Computed values

At the harmonic transition-state theory on optB88-vdW//rev-vdW-DF2 level, the dissociation of SiH$_3$N(CH$_3$)$_2$* into N(CH$_3$)$_2$* and SiH$_3$* on the Si-terminated CoSi$_2$(111) slab precovered by PF$_3$ at 1.8 per nm² (surface cell area 1.12 nm²) (remark: the same calculation in rev-vdW-DF2 missed its lab check on clean surfaces' barriers; a lower path may have been missed; any barrier to entering the layer is left out; may be too fast, as any rise to the separated fragments isn't counted) shows a log₁₀ of the reaction probability per gas-surface collision at 300 °C, without blocking by the layer of -1.9.
According to LAK on r²SCAN geometries, an O atom (bonded to 3 In; 3.04 Å from the defect) at an O vacancy (charge +2; the missing O was bonded to 4 In; nearest metals In at 2.3 Å, In at 2.5 Å, In at 2.5 Å, In at 3.1 Å and In at 3.6 Å) in non-crystalline In–Ga–Zn oxide with [In]:[Ga]:[Zn] = 10:1:1 (remark: such values missed their lab check; a learned potential made the glass) has an oxygen-17 quadrupolar coupling C_Q of 4.25 MHz.
At the HSE06 ΔSCF on r²SCAN+rVV10 geometries level, a C atom (in CH3O; bonded to 3 H and O) of reacted MeOH (split into CH3O (on Si) and H (on C)) on bare 4H-SiC(11-20) (coverage 0.93 per nm²) (remark: not checked against measurements; other products may be lower) shows a C 1s CLS (reference: C bonded to 3 H and O in gas-phase MeOH) of -1.45 eV.
According to DFT-PBEsol, the band of the antisymmetric Hf-Cl stretch of Cl bonded to Hf (mixed with the Hf-N stretch of NH2 bonded to Hf and Si; one mode per cell) at the reacting site after the step N-H* + HfCl4 → N-HfCl3* + HCl on amorphous Si$_3$N$_4$ surface terminated with 4.3 NH$_2$ and 4.3 NH groups per nm² (cell area 1.2 nm²) (remark: such values missed their lab check in r2SCAN+rVV10; one small patch, and a learned potential made the glass; the product may have lower forms; less sure, as it couples to atoms that were held) has a harmonic wavenumber of 353 1/cm.
At the LC-ωPBE-D3(BJ)/SMD//B3LYP-D4 level, the aqueous cleavage of the Si-H bond of Si(CH3)3-H (a cluster model of hydrogen-rich SiC or SiCO) by water (3 further explicit waters, in pure water, direct path with no adduct) (remark: this method missed its lab check) shows a maximum Gibbs energy rise from the reactants or any minimum to a later transition state at 25 °C of 163.2 kJ mol⁻¹ and a lg(k/s⁻¹) per bond from Eyring theory in pure H2O at 25 °C of -15.8.
According to r²SCAN molecular dynamics, the recoil ejection of GeF from the surface of clean Ge(100)-p(2×2) buckled-dimer surface after addition of 3.1 F atoms per nm² (T = 0 K, supercell area 1.28 nm², one trajectory following a 5.666 eV outward normal recoil of the whole GeF species, with its Ge atom 1.67 Å deeper than the topmost atom and 3 Ge–Ge bonds to the surface) has a net restoring force F acting on the recoiling GeF at 174.07 fs of 0.52 eV/Å and a net restoring force F acting on the recoiling GeF at 219.84 fs of 0.20 eV/Å.
At the transition-state theory on PBEsol level, an adsorbed Ta monomer at a type-B step (triangular microfacet) on Hf(0001) (remark: the same calculation in r2SCAN+rVV10 missed its lab check on barriers; the search for paths was incomplete; the adatom is metastable, as it's lower once it enters or rearranges the surface; a saddle lies slightly off the traced path) shows an edge-diffusion jump rate per path along the base of the step at 25 °C of 2.1e+09 s⁻¹, an edge-diffusion jump rate per path along the base of the step at 100 °C of 8.2e+09 s⁻¹, an edge-diffusion jump rate per path along the base of the step at 250 °C of 4e+10 s⁻¹ and an edge-diffusion jump rate per path along the base of the step at 400 °C of 9.4e+10 s⁻¹.
At the DD-r²SCAN level, a $\mathrm{Nb_{Sn}}$-$\mathrm{In_{Sn}}$ pair in rutile stannic oxide (charge-state-specific ground-state geometry) (remark: the supercell may bias an open shell's anisotropy; not checked against measurements) shows a P$_{min}$ (q = +1, E$_F$ at VBM), lowest principal value of the elastic dipole tensor P$_{ij}$ (P > 0 for expansion) of -1.5 eV, an intermediate principal value of the elastic dipole tensor (positive = expansive) for charge state +1, Fermi level at the VBM of 4.5 eV and a most positive principal value of the elastic dipole tensor for charge state +1, Fermi level pinned at the VBM (positive for an expansive defect) of 10.8 eV.
At the DFT-HSE06 level, the point defect $\mathrm{Co_{Zr}}$ in monoclinic zirconium dioxide (space group P2$_1$/c) (charge +1, spin 2, about C1 symmetry, nucleus: O with 1 Co at 2.02 Å and 3 Zr at 2.17 to 2.51 Å, 2.02 Å from the atom with the most spin) (remark: a lower, rearranged state exists; the ground state is unsure) shows an isotropic hyperfine parameter a for ¹⁷O of -4.66 MHz, a ¹⁷O anisotropic hfi parameter (A∥ − a)/2 of -1.63 MHz, a ¹⁷O NQCC of -4.86 MHz, a η$_Q$ of 0.34, an atomic spin population (Voronoi partitioning) of -0.015 electrons and a s-orbital spin population in the atom's PAW sphere of 0.002 electrons.
According to rev-vdW-DF2, an ordered monolayer of the phosphonic acid C6H2F5O3P (R-PO(OH)2 → RPO3H* + H*, R = pentafluorophenyl, H* on a surface anion) on unmodified AlN (10-10) surface (molecules packed at 3.24 per nm², 2 to a cell) (remark: not checked against measurements; protons moved, so the layer isn't quite the equation's product) has a reaction energy per molecule relative to the uncoated surface and gas-phase molecules (negative = favorable) of -6.96 eV and a reaction energy per unit area relative to the uncoated surface and gas-phase molecules (negative = favorable) of -22.5 eV/nm².
At the binary-encounter-Bethe (BEB) theory on G0W0 levels//ωB97X-D3(BJ) level, gaseous PH2 (name: phosphorus dihydride) (remark: not checked against measurements) shows an electron energy E$_{max}$ at peak ionization cross section of 58 eV.
At the LAK on r²SCAN geometries level, an In atom (bonded to 5 O; 3.81 Å from the defect) at an O vacancy holding one H (charge +1; as H on metal; the missing O was bonded to 1 In and 2 Ga; nearest metals Ga at 1.9 Å, Ga at 1.9 Å, In at 2.4 Å, In at 3.4 Å and Ga at 3.5 Å) in amorphous In-Ga oxide (In:Ga = 1:1) (remark: such values missed their lab check, which had only other elements; a learned potential made the glass) shows a ¹¹⁵In nuclear quadrupole coupling constant (C_Q) of 204 MHz.